First-principles data

Within r2SCAN on HSE06 geometries, Au on Ge's site in diamond-cubic Ge (Fd-3m) (at the measured lattice, charge 0, spin 1/2, about Cs symmetry, nucleus: Ge with 3 Ge at 2.41 to 2.47 Å and 1 Au at 2.48 Å, 3.89 Å from the atom with the most spin) (remark: sensitive to the k-mesh; rough, as it's sensitive to the k-mesh; the isotropic part lacks core polarization) is found to have an isotropic ⁷³Ge hyperfine coupling a of 3.28 MHz and an axial ⁷³Ge hyperfine coupling b (A∥ = a + 2b) of 0.59 MHz.
Hf_Ge–Vac_Ge in quartz-type GeO2 (charge -1, spin 1/2, about C1 symmetry, nucleus: Ge with 4 O at 1.70 to 1.78 Å, 4.01 Å from the atom with the most spin) was studied in r2SCAN on HSE06 geometries (remark: the isotropic part lacks core polarization), where its isotropic ⁷³Ge hyperfine coupling a equals -0.72 MHz and its axial ⁷³Ge hyperfine coupling b (A∥ = a + 2b) equals -0.20 MHz.